Calculated properties

Ta4W2Al3C3 (C2/c)
functional: r²SCAN
formation energy from the elements: -0.41 eV atom⁻¹

KAgPuSeS2 (P21/m)
functional: r2SCAN+rVV10
formation energy from the elements: -1.35 eV atom⁻¹

AgAu5Sn (C2/c)
functional: r²SCAN
formation energy from the elements: 0.00 eV atom⁻¹

In2TaBr8 (P-1)
functional: r2SCAN+rVV10
formation energy from the elements: -0.92 eV atom⁻¹

Ca2Ni16Zn (R3m)
functional: r²SCAN
formation energy from the elements: -0.07 eV atom⁻¹

LiBa3NbO6 (R-3c)
functional: r²SCAN
formation energy from the elements: -2.93 eV atom⁻¹

K2NpIr3O12 (R-3m)
functional: r²SCAN
formation energy from the elements: -1.50 eV atom⁻¹

TaGa2Al (I-4m2)
functional: r²SCAN
formation energy from the elements: -0.29 eV atom⁻¹

C7H12Cl2O (P-1)
functional: r2SCAN+rVV10
formation energy from the elements: -0.27 eV atom⁻¹

AgHI (C2/m)
functional: r2SCAN+rVV10
formation energy from the elements: -0.16 eV atom⁻¹

MgTi2Rh5B2 (P4/mbm)
functional: r²SCAN
formation energy from the elements: -0.74 eV atom⁻¹

NaCaMnO4 (Cmcm)
functional: r2SCAN+U
formation energy from the elements: -2.19 eV atom⁻¹

Tl2CdMnCl6 (R-3)
functional: r2SCAN+U+rVV10
formation energy from the elements: -1.37 eV atom⁻¹

Co2Ni5Rh4 (C2/m)
functional: r²SCAN
formation energy from the elements: 0.03 eV atom⁻¹

Hg (Im-3m)
functional: r²SCAN
formation energy from the elements: -0.01 eV atom⁻¹

Tl2LaBiSe4 (P2/m)
functional: r2SCAN+rVV10
formation energy from the elements: -1.07 eV atom⁻¹

Cs2Mg2SnTe4 (C2/m)
functional: r2SCAN+rVV10
formation energy from the elements: -1.01 eV atom⁻¹

LaAuGa3 (Cmcm)
functional: r²SCAN
formation energy from the elements: -0.72 eV atom⁻¹

Ca2CoNi2As3 (Immm)
functional: r²SCAN
formation energy from the elements: -0.73 eV atom⁻¹

NiPO4 (Pna21)
functional: r2SCAN+U
formation energy from the elements: -1.73 eV atom⁻¹

Ba2LaAg2TaO8 (P4/mmm)
functional: r²SCAN
formation energy from the elements: -2.45 eV atom⁻¹

Mn4SnSe8 (R-3m)
functional: r²SCAN
formation energy from the elements: -0.65 eV atom⁻¹

MgIn12Sn6 (R-3)
functional: r²SCAN
formation energy from the elements: 0.06 eV atom⁻¹

Li2AuIn (F-43m)
functional: r²SCAN
formation energy from the elements: -0.52 eV atom⁻¹